Computed values

Au1 Cs1 I2 (C2/m, monoclinic)
functional: r²SCAN+rVV10
electron density of states mass: 0.85 m_e
effective density of conduction states at 300 K: 2e+19 per cm³
distance to the next conduction band: 1.17 eV
hole mass: 1.6 m_e
hole density of states mass: 3.7 m_e
effective density of valence states at 300 K: 1.8e+20 per cm³

CsLaPo2 (R-3m)
functional: r²SCAN+rVV10
electron density of states mass: 1.4 m_e
effective density of conduction states at 300 K: 4e+19 per cm³
distance to the next conduction band: 0.85 eV
hole mass: 0.68 m_e
hole density of states mass: 1.3 m_e
effective density of valence states at 300 K: 3.7e+19 per cm³

Hg1 K1 Se2 Tl1 (Pccm, orthorhombic)
functional: r²SCAN+rVV10
electron density of states mass: 1.4 m_e
effective density of conduction states at 300 K: 4.1e+19 per cm³
distance to the next conduction band: 0.17 eV
hole mass: 1.1 m_e
hole density of states mass: 1.1 m_e
effective density of valence states at 300 K: 2.9e+19 per cm³

Cs1 I6 Li2 Sc1 (R3̄, rhombohedral)
functional: r²SCAN+rVV10
electron density of states mass: 9.3 m_e
effective density of conduction states at 300 K: 7.1e+20 per cm³
distance to the next conduction band: 0.01 eV
hole mass: 1.8 m_e
hole density of states mass: 4.6 m_e
effective density of valence states at 300 K: 2.5e+20 per cm³

F14 In3 K5 (P4/mnc, tetragonal)
functional: r²SCAN
electron density of states mass: 0.65 m_e
effective density of conduction states at 300 K: 1.3e+19 per cm³
distance to the next conduction band: 0.55 eV
hole mass: 13 m_e
hole density of states mass: 15 m_e
effective density of valence states at 300 K: 1.5e+21 per cm³

Be3 P3 Tb1 (R3̄, rhombohedral)
functional: r²SCAN
electron density of states mass: 1.5 m_e
effective density of conduction states at 300 K: 4.8e+19 per cm³
distance to the next conduction band: 0.46 eV
hole mass: 0.34 m_e
hole density of states mass: 0.60 m_e
effective density of valence states at 300 K: 1.2e+19 per cm³

Bi3 Cl7 Te1 (P3m1, trigonal)
functional: r²SCAN+rVV10
electron density of states mass: 0.71 m_e
effective density of conduction states at 300 K: 1.5e+19 per cm³
distance to the next conduction band: 0.39 eV
hole mass: 3.9 m_e
hole density of states mass: 5.4 m_e
effective density of valence states at 300 K: 3.2e+20 per cm³

As1 Cu3 O6 (Cmc2₁, orthorhombic)
functional: r²SCAN
electron density of states mass: 10 m_e
effective density of conduction states at 300 K: 8.2e+20 per cm³
distance to the next conduction band of its spin: 0.00 eV
hole mass: 6.9 m_e
hole density of states mass: 7.6 m_e
effective density of valence states at 300 K: 5.3e+20 per cm³